Calculated properties

Calculations on BiPaO4 in I41/amd with r2SCAN yield a mass per unit volume of 10.20 g/cm3, a formation energy with respect to competing phases of 17 meV/atom and a crystal binding energy relative to isolated atoms of 6.13 eV per atom.
With r2SCAN, we obtain for TiSb2 (titanium diantimonide) in I4/mcm a mass per unit volume of 7.44 g/cm3, a formation energy with respect to competing phases of -39 meV/atom, a crystal binding energy relative to isolated atoms of 3.68 eV per atom and a N(EF) of 0.18 per eV per atom.
With r2SCAN+rVV10, we obtain for arsenopyrite-type iridium pernitride a mass per unit volume of 13.39 g/cm3, a formation energy with respect to competing phases of 256 meV/atom and a crystal binding energy relative to isolated atoms of 5.47 eV per atom.
Calculations on Ba2Pt4CuSb3 in C2 with r2SCAN yield a mass per unit volume of 10.62 g/cm3, a formation energy with respect to competing phases of 17 meV/atom, a crystal binding energy relative to isolated atoms of 4.62 eV per atom and a N(EF) of 0.38 per eV per atom.
Calculations on CoAl2VO6 in R3 with r2SCAN yield a mass per unit volume of 4.70 g/cm3, a formation energy with respect to competing phases of 65 meV/atom and a crystal binding energy relative to isolated atoms of 5.99 eV per atom.
With r2SCAN, we obtain for BaZn2(AsO4)2 in C2/c a mass per unit volume of 4.36 g/cm3, a formation energy with respect to competing phases of 18 meV/atom and a crystal binding energy relative to isolated atoms of 4.44 eV per atom.
With r2SCAN, we obtain for TlAg3Al4O12 in Im-3 a mass per unit volume of 7.06 g/cm3, a formation energy with respect to competing phases of 65 meV/atom and a crystal binding energy relative to isolated atoms of 4.72 eV per atom.
Calculations on BiScCrO7 in P-3 with r2SCAN+rVV10 yield a mass per unit volume of 4.90 g/cm3, a formation energy with respect to competing phases of 159 meV/atom and a crystal binding energy relative to isolated atoms of 4.99 eV per atom.
With r2SCAN, we obtain for Y4WN4 in P4/nmm a mass per unit volume of 7.41 g/cm3, a formation energy with respect to competing phases of 56 meV/atom, a crystal binding energy relative to isolated atoms of 6.53 eV per atom and a N(EF) of 0.13 per eV per atom.
Calculations on LaTi3TaN5 in Pmmn with PBEsol yield a mass per unit volume of 8.01 g/cm3, a formation energy with respect to competing phases of 71 meV/atom and a N(EF) of 0.32 per eV per atom.
With r2SCAN, we obtain for CsSc3HfGeN3 in Cmcm a mass per unit volume of 5.63 g/cm3, a formation energy with respect to competing phases of 147 meV/atom, a crystal binding energy relative to isolated atoms of 5.65 eV per atom and a N(EF) of 0.25 per eV per atom.
With PBEsol, we obtain for Hf12N13 in R-3 a mass per unit volume of 13.16 g/cm3, a formation energy with respect to competing phases of 1 meV/atom and a N(EF) of 0.24 per eV per atom.